Computed values

compound	space group	system	theory	shortest interatomic distance from Li in the bulk crystal (charge state +1) [Å]	Löwdin charge of Li in the bulk, charge state +1 [e]
C	Fd-3m	interstitial Li at the 30° Shockley partial, Burgers vector 1/6⟨112⟩, line along ⟨110⟩, glide plane (111), core structure: glide set, with its core atoms paired along the line, one defect per 10.1 Å of line	r²SCAN	1.63	0.83